First-principles data

HSE06 on r2SCAN+rVV10 geometries predicts that 4-layer MoS2 with AbA CaC AbA BaB stacking (bottom-up stacking notation, uppercase anions) (remark: not checked against measurements) has a contribution of layer 1 from the bottom to the conduction band minimum of 0.00 %, a contribution of layer 2 from the bottom to the conduction band minimum of 100 %, a contribution of layer 3 from the bottom to the conduction band minimum of 0.00 % and a contribution of layer 4 from the bottom to the conduction band minimum of 0.00 %. HSE06 predicts that a H interstitial in 3C-gallium phosphide (Δμ_i = 0 for all elements, relative to the elemental phases) (remark: not checked against measurements) has a defect formation enthalpy with the Fermi energy at midgap of 1.61 eV, a q minimizing the formation energy E_f(q) at E_F = E_g/2 above the VBM of 1 e, a formation energy (charge +1, Fermi level at VBM) of 0.48 eV and a formation energy (charge -1, Fermi level at VBM) of 3.06 eV. rev-vdW-DF2//r2SCAN+rVV10 predicts that the reaction O-H* + Hf(MeCp)2Me2 → O-Hf(MeCp)2Me* + CH4 (Hf(MeCp)2Me2 = dimethylbis(methylcyclopentadienyl)hafnium) on β-Si3N4(0001) surface terminated with 6.0 OH nm⁻² and 6.0 NH nm⁻² (1.50 nm² surface unit cell) (remark: r2SCAN+rVV10 missed its lab check on barriers; the slab has a lower form) has a reaction barrier from the adsorbed state of 0.44 eV and an E_TS relative to the separated reactants of -0.21 eV. RPBE//r2SCAN+rVV10 gives the etch step *Ti + *OH + HCl(g) → *Ti-Cl + H2O(g) (HCl turning OH into H2O; once the site has reacted with 1 HCl) on pristine rutile TiO2(110) (surface unit cell of 1.15 nm²) (remark: not checked against measurements; a better way to the gas may need less; sensitive to the slab's thickness) an E_des(product) of 0.83 eV. HSE06-D3(BJ)//r2SCAN+rVV10 with a ωB97M-V cluster correction gives the etch step (*O)3Si(OSi(CH3)3) + HF(g) → (*O)3SiF + Si(CH3)3(OH)(g) (HF replacing OSi(CH3)3) on amorphous SiO2 with 2.1 OSiMe3 and 2.1 OH per nm² (at the Si that starts bonded to O at 1.59, O at 1.61, O at 1.65 and O at 1.65 Å, whose 1.59 Å bond breaks, 1.45 nm² cell) (remark: not checked against measurements; one patch of a glass that a learned potential made; one site of one small amorphous model) an adsorption energy E_ads before reaction (negative = exothermic) of -0.42 eV, a ΔE (separated reactants → separated products) of 0.24 eV, a ΔE_rxn from isolated reactants to adsorbed products (before desorption) of -0.37 eV and an E_des of the gaseous product of 0.61 eV. r2SCAN ΔSCF on r2SCAN+rVV10 geometries predicts that an O atom (bonded to 2 Si of the surface) of reacted N2O (split into N2 (with no bond to the surface) and O (on Si)) on F-covered Si(100)-p(2×1) with all dimers doubly occupied (one F per dimer Si) (adsorbate coverage of 0.85 per nm²) (remark: other products may be lower) has a BE(O 1s) relative to E_vac of the surface prior to adsorption (single-line experimental calibration) of 537.86 eV. r2SCAN+rVV10 predicts that the reaction O-H* + Ru(tmm)(CO)3 → O-Ru(CO)3(tmm·H)* (Ru(tmm)(CO)3 = tricarbonyl(trimethylenemethane)ruthenium) at a full inhibitor layer of aniline (bound by aniline + OH* → C6H6N* + H2O; 3.8 per nm²), less one molecule per cell, on amorphous-like RuO2 layer on Ru(0001) with 3.8 surface OH per nm² (modelling Ru's native oxide) (1.57 nm² surface unit cell) (remark: one patch of a glass that a learned potential made) has a Bader atomic charge of the O atom taking part in the reaction, at the transition state of -0.99 e, a Bader atomic charge of the H atom taking part in the reaction, at the transition state of 0.42 e, a Bader atomic charge of the Ru atom taking part in the reaction, at the transition state of 1.05 e and a Bader atomic charge of the C atom taking part in the reaction, at the transition state of -0.15 e. ωB97M-V/C-PCM//B3LYP-D4 predicts that the H3PO4-aided aqueous reaction of water with the SiO2 model cluster Si(OSiH3)(OH)2-OSiH3 that breaks the Si–O bond (3 additional explicit H₂O, etchant at 1 mol L⁻¹, associative reaction path) (remark: this method missed its lab check; in ωB97M-V/SMD it lies below a neighboring minimum, so is no barrier from that side) has a Gibbs energy ΔG at 25 °C of transition state 2 (2 hydrogen transfers) referenced to infinitely separated reactants of 90.9 kJ/mol and a G(TS3, Si-O breaking + H transfer) − G(separated reactants) at 25 °C of 84.9 kJ/mol. detailed balance with unit sticking on optB88-vdW//rev-vdW-DF2 predicts that Sc(Me-amd)3 adsorbed on Al/Sc-terminated Al3Sc(111) (Me-amd: N,N'-dimethylacetamidinate) (remark: the same calculation in rev-vdW-DF2 missed its lab check on binding energies) has a log₁₀ of the desorption rate coefficient in s⁻¹ at 200 °C of -5.7, a log₁₀ of the desorption rate coefficient in s⁻¹ at 300 °C of -0.7 and a log₁₀ of the desorption rate coefficient in s⁻¹ at 400 °C of 2.8. r2SCAN+rVV10 predicts that polar orthorhombic (Pca21) HfO2 with Al on 12.5% of the cation sites and compensating vacancies on 3.12% of the O sites ((111) film, biaxial strain ε = -2%, one quasi-random cation arrangement in a Hf28Al4O62 cell) (remark: a more distorted form of the stress-free polar phase is lower) has a volume per cation of 31.93 Å3, a d_polar, anion average, referenced to fluorite sites of 0.222 Å and a σ_in-plane, mean (+ tensile, − compressive) of -7.8 GPa. PBEsol on HSE06 geometries gives a vacancy of Ga next to a vacancy of N in wurtzite GaN (space group P63mc) (charge +1, spin 1/2, about C1 symmetry, nucleus: Ga with 4 N at 1.93 to 1.96 Å, 1.93 Å from the atom with the most spin) (remark: the isotropic part lacks core polarization) an A_iso(⁶⁹Ga) of -75.7 MHz and a dipolar hyperfine coupling T(⁶⁹Ga) (A∥ = A_iso + 2T) of 1.41 MHz. rev-vdW-DF2 predicts that Ni(acac) adsorbed on Al/Ni-terminated NiAl(110) precovered with 6.4 O per nm² (0.94 nm² cell, acac: acetylacetonate) (remark: the surface itself rearranges; the search may have missed a lower arrangement of the layer) has a q_Bader(ads) of -0.94 e, a ΔWF on adsorption of -1.39 eV and a highest-frequency harmonic mode of the adsorbate of 3108 cm^-1.